Al$_{2}$ScLaO$_{6}$ (space group P-3m1) (in the unit cell of LaYAl$_{2}$O$_{6}$) was studied in r2SCAN meta-GGA, where its calculated smallest direct gap equals 4.309 eV.